Computed values

compound, case, functional, remark, electric quadrupole coupling constant C_Q of the ²H nucleus [MHz], EFG tensor asymmetry
amorphous InGaZnO4, "H atom (neighbours In at 1.82 Å (which has 5 O), In at 2.16 Å (4 O); nearest O at 2.61 and 2.81 Å) at an O vacancy holding one H (charge -1; as H on metal; the missing O was bonded to 2 In and 1 Ga; nearest metals In at 1.9 Å, In at 2.5 Å, Ga at 3.1 Å, Ga at 3.7 Å and Ga at 3.8 Å)", DFT-r2SCAN, "such values missed their lab check, which had only other elements; a learned potential made the glass; it may ionize in a larger cell; metals trap two of the electrons, and in HSE06 such forms are almost never as stable as charge +1", 0.059, 0.13